DFT results

According to DFT (LDA), Be3Cu (C2/m) has a ΔHf of -0.1 eV atom⁻¹.
According to DFT (PBEsol), the (001) surface of Hg2P3Cl (C2/c) (11.2 Å film) has a mean nearest-neighbor separation of 2.399 Å, a height difference between the highest and lowest nuclei in the film of 10.36 Å and a shortest nearest-neighbor distance of 2.135 Å.
At the optB88-vdW level, the (001) surface of InSc2N3 (Immm) (9.6 Å film) shows a CBM depth below vacuum of 3.4 eV.
According to DFT (PBE), a neutral C vacancy defect (site 3 of 3) in trigonal ZrTa5C6 (#164) (36 atoms per supercell, pure elements as reference) (remark: doubtful) has a formation enthalpy of 0.1 eV.